Computed values

When the SiHI3* → SiHI2* + I* step on ruthenium/silicon-terminated CsCl-type RuSi(110) is calculated with rev-vdW-DF2 (remark: it probably has a faster way to split; DFT didn't follow the whole path), the I-Si bond length in the transition state (breaking bond) is 2.53 Å, the magnitude of the imaginary frequency at the transition state in the rigid-slab approximation is 18 cm-1, the net Bader charge of the adsorbate at the transition state is 0.12 e and the ΔE_ZPE‡ for the forward reaction is -0.01 eV.
We ran rev-vdW-DF2 on the reaction SiI2* → SiI* + I* on Si-terminated TaSi2(10-12) and found that its I-Si bond length in the transition state (breaking bond) is 2.91 Å, its magnitude of the imaginary frequency at the transition state in the rigid-slab approximation is 41 cm-1, its net Bader charge of the adsorbate at the transition state is -0.40 e and its ΔE_ZPE‡ for the forward reaction is -0.01 eV.